First-principles data

When BAs (F-43m) is measured, the bulk modulus is 148 GPa (cubic).
Task: estimate the SCAN result for cubic boron arsenide.
Answer: bulk elastic modulus 143 GPa

Task: estimate the r2SCAN0 result for NbRh3 (Pm-3m).
Answer: bulk elastic modulus 304 GPa